formula; symmetry; case; theory; remark; result
VWS2Se2; Cm, #8; -; optB88-vdW; -; density of states within about 0.2 eV of the Fermi level 0.534 states/eV per atom
BeCd6SeTe6; R3m, #160; -; hybrid DFT (HSE06); -; volume 32.7 Å³/atom
PbSn4Te5; R-3m; -; DFT (r2SCAN); doubtful; mean electron effective mass 0.13 m_e
Mg6GeO8; Fm-3m, #225; under an applied pressure of 12 GPa; DFT-PBEsol; -; volume 9.2 Å³/atom
ZrAlZn; I4mm, #107; -; hybrid DFT (HSE06); -; elastic Debye temperature 336.8 K
Pb5SnTe6; C2/m, #12; -; hybrid DFT (HSE06); -; theoretical smallest direct gap 0.905 eV
Gd2Co2Si3Ge3; C2, #5; -; hybrid DFT (HSE06); -; theoretical band gap 0.00 eV
PNO2F6; C2/m; at 2 GPa; r²SCAN+D3(BJ); -; volume 10.8 Å³/atom